Computed values

tetragonal BaFe2P2 (I4/mmm), -1% biaxial strain parallel to (100) by PET-OMat-S (machine-learned potential) → strain energy E_s 1.985 meV/atom, mean in-plane normal stress in the tension-positive convention -1.869 GPa